Simulation summary

At the RPBE level, a single W adatom at a B step (with a triangular microfacet) of Zr(0001) (remark: the same calculation in r2SCAN+rVV10 missed its lab check on metal adatoms; the adatom is metastable, as it's lower once it enters or rearranges the surface; the program warned about an electronic state; the slab's magnetism may be an artefact) shows an adsorption energy at the step's foot, from the free atom (negative if bound) of -6.315 eV.

At the hybrid DFT (HSE06) level, a Si DB backed by three Si atoms near the Si(001)/SiO2 interface, interface model 3 (0.8 Å into the Si from interface 2, total charge 0, reaction: Si• + H2O → Si-OH + H) (remark: one path at one site in one model; the bonds that change differ from those named; the released atom ends up bonded, not free; the reactants have a lower arrangement; not checked against measurements) shows an energy of the initial state relative to the neutral dangling bond alone and H2O in the gas of 0.08 eV.

At the DFT (r2SCAN) level, a Zn atom (bonded to 4 O; to 5 O without the defect; 2.37 Å from the defect) at an O vacancy holding one H (charge -1; as H on metal; the missing O was bonded to 2 In and 2 Zn; nearest metals In at 1.7 Å, Zn at 1.9 Å, In at 2.1 Å, Zn at 2.4 Å and Ga at 3.4 Å) in amorphous InGaZnO4 (cooled at 3 K/ps) (remark: such values missed their lab check; a learned potential made the glass; it may ionize in a larger cell; metals trap two of the electrons, and in HSE06 such forms are almost never as stable as charge +1) shows a quadrupole coupling C_Q of ⁶⁷Zn of 24.2 MHz and a field-gradient asymmetry η of 0.61.

According to hybrid DFT (HSE06), O interstitial near the interfaces of Hf0.5Zr0.5O2 on SiO2 on Si(001) (1.9 Å into the amorphous Hf0.5Zr0.5O2 from interface 2, the first interface of SiO2 with Hf0.5Zr0.5O2, bonded to 2 Hf + 1 O at charge 0, bonded to 2 Hf + 1 Zr at charge -2) (remark: one site in one model; shallow levels aren't counted) has a stable charge across the gap of Si of -2 e.

At the hybrid DFT (HSE06) level, Al incorporated on the Zr sublattice paired with Si incorporated on the Zr sublattice in monoclinic zirconium(IV) oxide (charge 0, spin 1/2, about C1 symmetry, nucleus: Zr with 7 O at 2.07 to 2.22 Å, 2.22 Å from the atom with the most spin) (remark: a lower, rearranged state exists; the isotropic part is numerically unsure by about 3 MHz; the isotropic part lacks core polarization) shows a principal ⁹¹Zr hyperfine value (smallest in size) of 10.5 MHz, a principal ⁹¹Zr hyperfine value (middle in size) of 11.0 MHz and a principal ⁹¹Zr hyperfine value (largest in size) of 12.9 MHz.

According to DD-RSH-CAM, interstitial Ta in trigonal Te (space group P3121) (remark: an unsure finite-size correction; a lower state may be missing; spin-orbit coupling matters here, and is left out; less sure for a partly filled d or f shell; a charge may not be stable; this method missed its lab check) has a transition level below conduction band (+3/+2) of 0.39 eV, a transition level below conduction band (+2/+1) of 0.13 eV and a transition level below conduction band (+1/0) of 0.09 eV.

According to HSE06 on r²SCAN+rVV10 geometries, non-centrosymmetric orthorhombic Pca21 HfO2 co-substituted with N on 3.12% of the anion positions and H on 3.12% of the anion positions (stress: 0, cell: Hf32O60N2H2, polarization reversal path: lowest found without constraints, formula units switched: 32) (remark: not checked against measurements) has a switching barrier of 67.7 meV per formula unit.

At the r²SCAN with half a core hole level, the O atom (of those within 4 Å) whose 1s level changes most at an O vacancy (charge 0) in a-In–Ga–Zn–O with cation ratio In:Ga:Zn = 5:1:3 (remark: such values missed their lab check; a learned potential made the glass; some sites may ionize in a larger cell; some sites aren't minima in HSE06) shows an onset of the O K-edge absorption (where the cross-section reaches 0.25 Mb, with 1 eV broadening, calibrated to ZnO's measured peak, mean over 21 sites) of 531.34 eV, an onset of the O K-edge absorption (where the cross-section reaches 0.25 Mb, with 1 eV broadening, calibrated to ZnO's measured peak, lowest of 21 sites) of 530.35 eV, an onset of the O K-edge absorption (where the cross-section reaches 0.25 Mb, with 1 eV broadening, calibrated to ZnO's measured peak, highest of 21 sites) of 532.43 eV, a scatter (1σ) of the onset of the O K-edge absorption (over 21 sites) of 0.51 eV, an onset of the O K-edge absorption (where the cross-section reaches 0.25 Mb, with 1 eV broadening, calibrated to ZnO's measured peak, mean over the 6 sites where it's bonded to 2 In and 1 Ga) of 531.53 eV and an onset of the O K-edge absorption (where the cross-section reaches 0.25 Mb, with 1 eV broadening, calibrated to ZnO's measured peak, mean over the 5 sites where it's bonded to 3 In and 1 Zn) of 530.78 eV.

At the optB88-vdW//rev-vdW-DF2 level, Ni(CH2CHCH2)2(g) + 12 O3(g) → Ni(s) + 6 CO2(g) + 5 H2(g) + 12 O2(g) (remark: this method missed its lab check, putting depositions too far uphill) shows an electronic reaction energy of -41.02 eV, a reaction free energy with each gas at 1 bar (200 °C) of -47.87 eV, a reaction free energy with each gas at 1 bar (300 °C) of -49.17 eV and a reaction free energy with each gas at 1 bar (400 °C) of -50.46 eV.

At the DFT (r2SCAN) level, Ni incorporated on the Ti sublattice in tetragonal lead(II) titanate shows a distance from the Ni atom to its nearest neighbour, O (charge +1) of 1.91 Å and a displacement of the Ni atom from the lattice site (charge +1) of 0.17 Å.

At the hybrid DFT (HSE06) level, interstitial Pd in Pb2ZrTiO6 (space group R3m) (with the pure elements as reservoirs) (remark: a lower state may be missing; a hybrid suits this metal reservoir poorly; not checked against measurements) shows a formation energy with Fermi level in mid gap of 2.14 eV, a most stable charge with Fermi level in mid gap of 2 e, a formation energy with Fermi level at valence band top (charge +4) of -3.47 eV, a formation energy with Fermi level at valence band top (charge +3) of -2.70 eV, a formation energy with Fermi level at valence band top (charge +2) of -1.78 eV and a formation energy with Fermi level at valence band top (charge +1) of 0.36 eV.

At the r²SCAN+rVV10 level, the reaction Ta-N + H2S → Ta-SH + H-N of one molecule with one Ta-N bond in amorphous Ta3N5 network (at one 2.01 Å bond picked for a low transition state and as typical, with the attacked Ta bonded to 5 N, and the leaving N to 3 Ta at angles of 101° and 141° to the bond, before the molecule comes) (remark: a learned potential made the glass) shows a Bader charge of the attacked Ta of 2.44 e and a Bader charge of the leaving N of -1.58 e.

According to PBE0-D3(BJ)/SMD//B3LYP-D4, aq. H2O2 oxidation of AlCl2(H2O)-SbH2 (Al-Sb bond, AlSb cluster model) (multistep oxidation in 1 M etchant with 3 extra explicit solvent waters) (remark: this method missed its lab check; the change with temperature is unreliable; the metal has fewer neighbors than in many solids, so may react far more easily than its film; the metal may hold too few waters; ωB97M-V's barriers on metals are below measured ones) has a log10 of the Eyring rate per bond in s⁻¹ (80 °C, 1 mol/L of etchant) of 6.9.

According to ωB97X-D3(BJ), the gas-phase Ta(CH3)3Cl2···AlCl3 adduct formed prior to ligand exchange to Ta(CH3)2Cl3 and Al(CH3)Cl2 (spin multiplicity 1) has a Al-C distance (bond that the reaction forms) of 3.55 Å and a Al-C Mayer bond order (bond that the reaction forms) of 0.00.

At the DFT (r2SCAN) level, germanium impurity atoms dissolved in tantalum heminitride (Ta2N) (space group P-31m, #162) (rich limits from the elemental reference phases or the onset of spontaneous vacancy formation, neglecting secondary compound phases) (remark: this method missed its lab check) shows an equilibrium activation energy of diffusion by Ta vacancies, from its most stable site (Ta-rich) of 5.73 eV and an equilibrium activation energy of diffusion by Ta vacancies, from its most stable site (N-rich) of 3.73 eV.

According to r²SCAN+rVV10, the band of the symmetric Mo-C stretch of CH3 bonded to three Mo (one mode per cell) at the reacting site before the step Me* + H* → CH4 (earlier: CH4 dissociates at a bond to H) on bare Mo(110) (1.1 nm² cell) (remark: such values missed their lab check in r2SCAN+rVV10) has a harmonic wavenumber of 402 cm-1.

According to HSE06 on r²SCAN geometries, a hydroxyl's H at an O vacancy holding two H (charge +2) in amorphous In-Ga-Zn oxide (In:Ga:Zn = 2:1:2) (remark: such values missed their lab check, which had only other elements; a learned potential made the glass; some sites aren't minima in HSE06; some sites include a lasting rearrangement of the glass) has a size of the quadrupole coupling C_Q of ²H (mean over 7 sites) of 0.222 MHz, a size of the quadrupole coupling C_Q of ²H (lowest of 7 sites) of 0.153 MHz, a size of the quadrupole coupling C_Q of ²H (highest of 7 sites) of 0.275 MHz and a scatter (1σ) of the size of the quadrupole coupling C_Q of ²H (over 7 sites) of 0.044 MHz.

At the RPBE ΔSCF on r²SCAN+rVV10 geometries level, a Ni atom (bonded to 4 C, and to Si and 2 Ni of the surface) of intact adsorbed Ni(CO)4 on NiSi(010) (clean surface, Pnma indexing, b = shortest axis) (at a coverage of 0.89/nm²) (remark: its lab check passed, but had no case like this; the thin slab distorts; the surface is metastable, as it has a lower form; partly dissociated, with a bond stretched by over 18%; at best metastable, as a reacted form is lower; less sure for a transition metal in a compound) shows a core-level Ni 2p3/2 binding-energy shift (relative to the substrate's own line) of 0.36 eV.

At the DFT (r2SCAN) level, an O atom (bonded to 3 In and 1 Zn; 3.57 Å from the defect) at interstitial H (charge +1; as a hydroxyl; nearest metals In at 2.6 Å, In at 2.6 Å, In at 2.6 Å, In at 2.8 Å and In at 3.4 Å) in a-In-Zn-O (cation ratio In:Zn = 5:1) (remark: not checked against measurements; a learned potential made the glass; without the cell's charged background, about 0.2 eV higher per unit of positive charge; with the core hole its sign may differ) shows an initial-state O 1s binding-energy shift (relative to its element's mean in the defect-free film) of 0.28 eV and an initial-state O 1s binding-energy shift (relative to the same atom without the defect) of 0.25 eV.

According to hybrid DFT (HSE06), H at an interstitial site paired with a N interstitial in alpha-gallium mononitride (N↑ − N↓ equivalent to 1 μB at q = +1 and 0 μB at q = 0) (remark: such barriers missed their lab check, and real ones can be far lower) has a classical capture barrier from the configuration-coordinate curves (electron capture at charge +1) of 0.21 eV, a Marcus capture barrier (electron capture at charge +1) of 0.10 eV, a classical capture barrier from the configuration-coordinate curves (hole capture at charge 0) of 0.16 eV and a Marcus capture barrier (hole capture at charge 0) of 0.20 eV.

According to r²SCAN with HSE06 band edges, Ni incorporated on the Si sublattice in silicon carbodiimide nitride (Si2CN4) (space group Aea2, #41) (Δμi = 0 for all elements, relative to the elemental phases) (remark: not checked against measurements) has a formation energy with Fermi level in mid gap of 4.96 eV and a most stable charge with Fermi level in mid gap of -1 e.

According to hybrid DFT (HSE06), an O atom (bonded to 2 Si at 1.62 to 1.65 Å with an angle of 132°; 2.6 Å from the defect's centre; 6.3 Å into the amorphous SiO2 from the interface) at an O vacancy (charge 0; 4.9 Å into the amorphous SiO2 from the interface) in a stack of monoclinic HfO2(001) on amorphous SiO2 (remark: one small model of the interface) has an intrinsic-atomic-orbital (IAO) charge of O (ground state) of -0.91 e.

At the DD-r²SCAN level, Al incorporated on the Zn sublattice paired with N incorporated on the O sublattice in B4 zinc monoxide (global-minimum configuration found for each charge state) (remark: the pair may not be bound; not checked against measurements) shows a relaxation volume (charge +1, Fermi level at the valence band top) of -0.3 Å³, a relaxation volume (charge +1, Fermi level at the conduction band bottom) of 2.2 Å³, a slope of the formation energy with tensile biaxial strain in the (001) plane (charge +1, Fermi level at the valence band top) of -53 meV/% and a slope of the formation energy with tensile strain under uniaxial stress along [100] (charge +1, Fermi level at the valence band top) of -15 meV/%.

According to G0W0@ωB97X-D3(BJ)//ωB97X-D3(BJ), gaseous Cp (name: cyclopentadienyl radical) (remark: not checked against measurements) has a binding energy of occupied level 1 (counted from the highest, with levels of like energy grouped) of 8.6 eV, a binding energy of occupied level 2 (counted from the highest, with levels of like energy grouped) of 8.8 eV, a binding energy of occupied level 3 (counted from the highest, with levels of like energy grouped) of 12.2 eV, a binding energy of occupied level 4 (counted from the highest, with levels of like energy grouped) of 13.2 eV, a binding energy of occupied level 5 (counted from the highest, with levels of like energy grouped) of 13.2 eV and a binding energy of occupied level 6 (counted from the highest, with levels of like energy grouped) of 13.5 eV.